Computed values

formula  symmetry  theory  result
Tl2HgUCl6  P1  r2SCAN+U  cell volume per atom 37.7 A^3/atom
copper aluminum selenide (CuAlSe2)  R3m  r2SCAN  intraband plasma frequency 0.48 eV; square root of the mean-square Fermi velocity 2.06 ×10⁵ m/s; product of electrical resistivity ρ and carrier mean free path λ 529 ×10⁻¹⁶ Ω m²; ħω_p,min 0.33 eV; ħω_p (max) 0.54 eV; product of resistivity and electron mean free path along the most favourable axis 417 ×10⁻¹⁶ Ω m²